Computed values

We ran MACE-MPA-0 (machine-learned potential) on Sr2HfPbO6 (strontium hafnium lead oxide) (P4/mmm) and found that its volume per atom is 14.9 Å3/atom.